Computed values

Q: What does RPBE//rev-vdW-DF2 give for the reaction Ru(CH2CHCHCH2)(PhEt)* → Ru(CH2CHCHCH)(PhEt)* + H* on Ru(0001) precovered with 7.5 NH per nm² (1.59 nm² cell, PhEt: ethylbenzene)?
A: The energy of the transition state relative to the gas-phase reactant is 2.96 eV and the energy of the transition state less that on the clean surface, both relative to the gas is 2.52 eV.

Q: What does RPBE//rev-vdW-DF2 give for the reaction Rh(EtCp)(cod)* → Rh(cod)* + (EtCp)* on Rh(111) (cod: 1,5-cyclooctadiene) (remark: the path may rise further; only an estimate, as no saddle converged)?
A: The energy of the transition state relative to the gas-phase reactant is 1.12 eV.

Task: estimate the rev-vdW-DF2 result for NH3* → NH2* + H* on ethylbenzene-precovered Mo(110) (1.1 molecules/nm²) (1.75 nm² cell, PhEt: ethylbenzene) (remark: this method missed its lab check on clean surfaces' barriers; any barrier to entering the layer is left out).
Answer: energy of the transition state relative to the gas-phase reactant -0.26 eV

Task: estimate the r2SCAN+rVV10//rev-vdW-DF2 result for *SiBr2I2 → *SiBrI2 + *Br on t-MoSi2(112) (tetragonal phase, Si-terminated) (remark: the same calculation in rev-vdW-DF2 missed its lab check; the barrier may be far too high, as the path may not begin at the reactant's lowest pose; the saddle is mainly another motion than the bond's breaking).
Answer: energy of the transition state relative to the gas-phase reactant -0.32 eV